DFT results

When a neutral ruthenium monovacancy (next to 8 Si) in tetragonal Ru₈GeSi₇ (No. 123) (32-atom simulation cell, with respect to the elemental phases) is calculated with LAK (remark: doubtful: it includes the strain energy of another functional's geometry), the defect formation energy is 2.55 eV. We ran DFT (r2SCAN) on hexagonal HfV₆P₄ (No. 187) and found that its density of states within about 0.4 eV of the Fermi level is 0.788 states/eV per atom. When Pt substituting for Ni in NiSe2 (I41/amd) (1 in 8) is calculated with DFT (LDA), the density of states within about 0.4 eV of the Fermi level is 0.482 states/eV per atom. When a manganese dopant on a tin site in alpha-PbO2-type SnO₂ (No. 60) (with 25% manganese) is calculated with MVS, the net spin moment of the cell is 3 μB and the largest spin moment on one atom is 2.995 μB. We ran DFT (r2SCAN) on rhombohedral LaAlS₃ (No. 167) (remark: doubtful: the cell and its end members may not have kept one structure) and found that its energy of mixing from La2S3 and Al2S3 in the R-3c structure is 27.28 meV/atom. We ran DFT-PBEsol on a neutral palladium-on-lanthanum antisite (next to 8 Cu and 4 Pd) in orthorhombic La₂PdCu₃ (No. 69) (36-atom simulation cell, with respect to the elemental phases) (remark: doubtful) and found that its defect formation energy is 2.05 eV. When rhombohedral NiRhF₆ (No. 148) is calculated with DFT-PBEsol, the density of states within about 0.4 eV of the Fermi level is 0.729 states/eV per atom, the spin polarisation near the Fermi level is -39.62 % and the largest spin moment on one atom is 1.744 μB. We ran hybrid DFT (HSE06) on tetragonal CsK₂I₃ (No. 139) and found that its bulk modulus is 10 GPa. We ran rVV10 on Ti2WSeTe5 (Cm) and found that its volume is 26.8 Å³/atom. When As substituting for N (site 3 of 3) in Hf3ZrN3 (R3m) (1 in 12) is calculated with DFT-PBEsol, the density of states within about 0.4 eV of the Fermi level is 0.437 states/eV per atom. When monoclinic Zr₂N₂O (No. 12) is calculated with DFT (r2SCAN), the volume is 14.0 Å³/atom. We ran DFT (r2SCAN) on a neutral Rh vacancy in CaMg2Rh (Pnma) (32-atom cell, from the pure elements) and found that its defect formation energy is 1.72 eV.